## clean Ta(110), surface Ta atom (bonded to 10 Ta, and to Cl of the adsorbate; level with the adsorbate-free surface's top heavy atom; one of 2 alike) beside the adsorbed product of the step AlCl3 → AlCl2* + Cl*, surface coverage 0.81 nm⁻²
PBEsol ΔSCF on r2SCAN+rVV10 geometries results
remark: its lab check passed, but had no case like this; the product may have lower forms
Ta 4f7/2 binding energy (referenced to the Fermi level, calibrated to one measured line): 22.06 eV
Ta 4f7/2 binding energy shift relative to the substrate peak: 0.49 eV

## bare θ-TaN(0001), ending in Ta, surface Ta atom (bonded to H and 3 N, and to 2 C and S of the adsorbate; 0.1 Å above the adsorbate-free surface's top heavy atom) beside reacted EtSH (split into C2H5 (on Ta), S (on Ta) and H (on Ta)), coverage 1.12 per nm²
r2SCAN ΔSCF on r2SCAN+rVV10 geometries results
remark: its lab check passed, but had no case like this; the surface is metastable, as it has a lower form; its calibration, in a metal, may not carry over; other products may be lower
Ta 4f7/2 binding energy (referenced to the Fermi level, calibrated to one measured line): 23.23 eV